Computed values

r2SCAN gives ScRhNiHg (space group F-43m) a wavenumber of the lowest-lying optical phonon at the Brillouin zone centre (negative if imaginary) of 135.4 cm-1.